{"compound": "aqueous [Zr(H3SiO4)2(H2O)6]²⁺", "system": "dodecahedral, singlet, ligand bound by 2 O, protonated at O ×6; ligand, in any protonation state: silicate", "method": "ωB97M-V/SMD//B3LYP-D4 with 12 explicit outer waters", "total intrinsic atomic orbital (IAO) charge on the outer waters [e]": 0.92}
{"compound": "[Ti(C2H3O2)(H2O)5]2+ in water", "system": "pentagonal bipyramidal, doublet, ligand bound by 2 carboxyl O; ligand, in any protonation state: acetate", "method": "ωB97M-V/SMD//B3LYP-D4 with 12 explicit outer waters", "total intrinsic atomic orbital (IAO) charge on the outer waters [e]": 0.62}
{"compound": "[Ir(C2H3N3)(OH)(H2O)4]2+ in water", "system": "octahedral, singlet, ligand bound by 1 ring N, protonated at ring N; ligand, in any protonation state: 1,2,4-triazole", "method": "ωB97M-V/SMD//B3LYP-D4 with 12 explicit outer waters", "total intrinsic atomic orbital (IAO) charge on the outer waters [e]": 0.51}
{"compound": "[Ce(C6H12NO4)(H2O)4]2+ in water", "system": "dodecahedral, doublet, ligand bound by 2 alcohol OH, 1 amine N and 1 carboxyl O, protonated at coordinated alcohol O ×2; ligand, in any protonation state: bicinate", "method": "ωB97M-V/SMD//B3LYP-D4 with 12 explicit outer waters", "total intrinsic atomic orbital (IAO) charge on the outer waters [e]": 0.44}